formula, space group, case, functional, remark, result
rock-salt SrS, Fm-3m, "(001) surface, 12.0 Å film", PBEsol, -, ⟨dNN⟩ 2.953 Å; slab thickness d between the centres of the outermost atoms 8.966 Å; minimum interatomic distance 2.929 Å
ReMoS4, "Pmmn, no. 59", "sheet, layer count 1", PBE+D3(BJ), -, ⟨dNN⟩ 2.391 Å; geometric thickness (center to center of the outermost atoms) 3.304 Å; lattice parameter a 3.102 Å; unit cell dimension b 5.494 Å
GaInS3, "R3c, no. 161", "(11-20)-oriented surface, t_film = 12.7 Å", r2SCAN, -, ⟨dNN⟩ 2.292 Å; slab thickness d between the centres of the outermost atoms 13.21 Å; minimum interatomic distance 2.208 Å
PdF2-type MgF2, -, "(001)-oriented surface, t_film = 7.5 Å", PBE, -, ⟨dNN⟩ 1.961 Å; slab thickness d between the centres of the outermost atoms 6.520 Å; minimum interatomic distance 1.904 Å
SnGe3AsS2Cl, "Pm, no. 6", "sheet, layer count 1", rev-vdW-DF2, -, ⟨dNN⟩ 2.481 Å; geometric thickness (center to center of the outermost atoms) 8.054 Å; lattice parameter a 3.907 Å; unit cell dimension b 4.576 Å
beta-FeP4, -, "(001)-oriented surface, t_film = 13.7 Å", PBEsol, doubtful, ⟨dNN⟩ 2.176 Å; slab thickness d between the centres of the outermost atoms 11.85 Å; minimum interatomic distance 2.076 Å
TiVGeSi3, C2, "(100) surface, 6.2 Å film", PBE, -, ⟨dNN⟩ 2.503 Å; slab thickness d between the centres of the outermost atoms 4.556 Å; minimum interatomic distance 2.405 Å
InTaS2, "P-6m2, no. 187", "(11-20)-oriented surface, t_film = 8.2 Å", PBEsol, -, ⟨dNN⟩ 2.511 Å; slab thickness d between the centres of the outermost atoms 6.901 Å; minimum interatomic distance 2.334 Å
TiZrGe2Si2, "C2, no. 5", "(100)-oriented surface, t_film = 6.6 Å", PBE, -, ⟨dNN⟩ 2.596 Å; slab thickness d between the centres of the outermost atoms 4.762 Å; minimum interatomic distance 2.491 Å
NiFeSi2, "P21, no. 4", "(001)-oriented surface, t_film = 13.4 Å", PBE, doubtful, ⟨dNN⟩ 2.293 Å; slab thickness d between the centres of the outermost atoms 12.58 Å; minimum interatomic distance 2.236 Å
L12 Rh3Hf, -, "(111)-oriented surface, t_film = 9.1 Å", PBE, -, ⟨dNN⟩ 2.706 Å; slab thickness d between the centres of the outermost atoms 6.726 Å; minimum interatomic distance 2.700 Å
Ta4HfC5, "C2/m, no. 12", "(100)-oriented surface, t_film = 9.1 Å", PBEsol, -, ⟨dNN⟩ 2.107 Å; slab thickness d between the centres of the outermost atoms 7.946 Å; minimum interatomic distance 2.010 Å